FeTe [Cmme] | HSE03 | net moment 0.0 μB per atom